First-principles data

compound, theory, barrier height Φ_Bn [eV], barrier height Φ_Bp [eV], measured
CoSi contact to Si(110), r²SCAN with HSE06 band edges, 0.59, 0.52, "CoSi on Si: Schottky barrier for electrons = 0.68 eV (n-type Si), Schottky barrier for holes = 0.38 eV (p-type)"